Computed values

r2SCAN+rVV10 run on amorphous SiO₂ with 4.1×10¹⁴ OH/cm², reaction O-H* + O-SiMe2(NMe2)* → (O)2SiMe2* + HNMe2 (later ligand exchange; following O-H* + SiMe2(NMe2)2 → O-SiMe2(NMe2)* + HNMe2; the grafted Si is bonded to one O of the surface), 1.45 nm² simulation cell (remark: one patch of a glass that a learned potential made) finished: length of the new Si-O bond in the product = 1.68 Å